We ran DFT (PBEsol) on KNaPdS<sub>2</sub> (010) in Cmc2<sub>1</sub>, orthorhombic (11.0 Å thin film) and found that its calculated energy band gap is 0.23 eV.
We ran DFT (PBEsol) on SrMg<sub>6</sub>Ga<sub>2</sub> in P4/mmm, tetragonal and found that its DOS near E<sub>F</sub> (about ±0.4 eV) is 0.399 states/eV per atom.
We ran DFT (PBEsol) on RuIr (110) in I4<sub>1</sub>/amd, tetragonal (9.4 Å thin film) and found that its DOS near E<sub>F</sub> (about ±0.2 eV) is 1.242 states/eV per atom.
When Sr2PdAg3Zn4 in P-4m2 is calculated with hybrid DFT (HSE06), the bulk modulus K is 54 GPa.
We ran TASK on La<sub>2</sub>PdGa in P4/mmm, tetragonal and found that its average Fermi velocity is 4.895 10⁵ m/s.
We ran DFT (r2SCAN) on BaAs<sub>3</sub> (010) in P2<sub>1</sub>/c, monoclinic (3.9 Å thin film) and found that its surface energy per unit area is 0.50 J/m2.
When Ca2Co3O8 in C2/m is calculated with DFT (r2SCAN), the lattice parameter a is 10.89 Å, the b-axis length is 5.713 Å and the c lattice constant is 4.884 Å.
We ran HSE03 on Sc<sub>4</sub>PdNi<sub>2</sub>Ag in R-3m, rhombohedral and found that its DOS near E<sub>F</sub> (about ±0.4 eV) is 0.573 states/eV per atom.
When a neutral N vacancy (site 2 of 6) in AlB<sub>2</sub>N<sub>3</sub> in Pm, monoclinic (48-atom cell, chemical potentials of the pure elements) is calculated with hybrid DFT (HSE06), the E<sub>f</sub> is 5.45 eV.
We ran hybrid DFT (HSE06) on Na substituting for Sn in rutile SnO2 in P42/mnm (25% Na) and found that its calculated gap between the highest occupied and lowest unoccupied levels is 0.000 eV, its total magnetization of the cell is 3 μ_B and its max. atomic spin moment m<sub>s</sub> is 0.823 μ_B.
We ran DFT (r2SCAN) on neutral B in an interstitial position in Sr<sub>2</sub>NiCu<sub>3</sub>Si<sub>2</sub> in P3m1, trigonal (supercell of 32 atoms) and found that its largest displacement magnitude among host-lattice atoms is 0.598 Å.
We ran r2SCAN+D3(BJ) on O substituting for F in Rb2CaZnF6 in Fm-3m (1 in 24) and found that its calculated largest gap near E<sub>F</sub> is 5.268 eV and its calculated gap between the highest occupied and lowest unoccupied levels is 0.000 eV.